DFT results

transition-state theory on optB88-vdW//r2SCAN+rVV10 gives MoCl5 adsorbed on a full inhibitor layer of butyltrihydroxysilane (bound by Si(nBu)(OH)3 → SiC4H11O3* + ½ H2; 5.4 per nm²) on bare W(110) surface (10 Pa gas pressure, 1.48 nm² cell) (remark: not checked against measurements; each molecule is taken to wait as the bound ion; the adsorbed precursor is ionized, so this holds only at about one per cell; with estimated vibrations) a lg θeq for molecular adsorption at 400 °C, with no reactions considered of -0.4.
harmonic transition-state theory on r2SCAN+rVV10//rev-vdW-DF2 predicts that the ALD surface step CH3OH* + F* → CH3O* + HF* on Mo(110) with 7.1 nm⁻² of preadsorbed F (supercell area of 1.12 nm²) (remark: the same calculation in rev-vdW-DF2 missed its lab check on clean surfaces' barriers; the layer rearranges into a higher form than its reference, and a lower one may exist; an adsorbed state may be short-lived) has a log10 of the reverse rate coefficient in s⁻¹ per surface site at 300 °C, for unit coverages of the reacting species of 10.0.
r2SCAN+rVV10 gives the reaction O-H* + Ru(tmm)(CO)3 → O-Ru(CO)3(tmm·H)* (Ru(tmm)(CO)3 = tricarbonyl(trimethylenemethane)ruthenium) at a full inhibitor layer of acetic acid (bound by AcOH + OH* → C2H3O2* + H2O; 4.1 per nm²), less one molecule per cell, on amorphous TiO2 with 4.1 OH per nm² (1.46 nm² cell) (remark: one patch of a glass that a learned potential made) a reacting H-C distance at the transition state of 1.88 Å, a reacting Ru-O distance at the transition state of 2.69 Å, a reacting O-H distance at the transition state of 0.99 Å and a reacting Ru-C distance at the transition state of 3.08 Å.
HSE06 predicts that interstitial Mo in cubic Y2O3 (Ia-3) (remark: a lower state may be missing; this method missed its lab check on levels) has a ZPL (h⁺ capture at q = +2) of 2.95 eV, a structural relaxation energy after a defect of charge +2 captures a hole of 0.97 eV, a ⟨ħω⟩ (h⁺ capture, initial q = +2) of 60 meV, a lower-bound estimate of the Huang–Rhys parameter S for hole trapping in charge state +2 of 16.2, a classical NMP hole-capture barrier (initial charge state +2) of 1.02 eV and a peak emission energy Eem for hole capture at charge +2 (if radiative) of 1.99 eV.
PBEsol predicts that an O vacancy in an O-enriched stack of amorphous HfO2 between W(110) electrodes, 6.2 extra O per nm² (1.4 Å from the outermost atomic plane of the electrode at interface 2, coordinated by 1 Hf and 3 W, 8.8×10¹³ cm⁻²) (remark: one site in one model; only its sign was checked against measurements) has a change in n-type Schottky barrier height, ΔSBH_n (positive with rising EWF) of 0.09 eV.
HSE06 gives C on N's site next to interstitial O in beta-Si3N4 (P63/m) (in its lowest form at each charge) (remark: not checked against measurements) a relaxation volume ΔV_rel of the -1 charge state, Fermi energy at the valence band edge of 4.0 Å³, a relaxation volume ΔV_rel of the -1 charge state, Fermi energy at the conduction band edge of 1.8 Å³, a change in formation energy per unit tensile biaxial strain in the (001) plane for charge state -1 with the Fermi level at the valence band maximum of -4 meV/%, a strain derivative of the defect formation energy for uniaxial stress along [100] (tensile strain positive), charge state -1, EF at the VBM, minimum over defect orientations of -34 meV/% and a formation energy change per unit tensile strain under [100] uniaxial stress, highest value over orientations, q = -1, EF at the valence band maximum of 49 meV/%.
DD-PBE0 on HSE06 geometries predicts that interstitial Zr in monoclinic ZrO2 (P21/c) (charge +1, spin 1/2, about C1 symmetry, nucleus: Zr with 7 O at 2.13 to 2.29 Å and 1 Zr at 2.76 Å, 2.76 Å from the atom with the most spin) has a N↑ − N↓ in the atom's Voronoi cell of 0.286 electrons.
PBEsol on r2SCAN geometries gives Mo migration by the vacancy mechanism in Ti5Si3 (P63/mcm) (on Ti's site, paired with a vacancy of Ti) (remark: not checked against measurements; a lower path may be missing; activation energies built on it missed their lab check) an activation energy for migration in the [001] direction of 3.10 eV, an upper-bound activation energy for migration in three dimensions of 4.16 eV and a maximum saddle-point energy of the dopant-moving jumps, with the lowest dopant–vacancy pair as zero of 2.72 eV.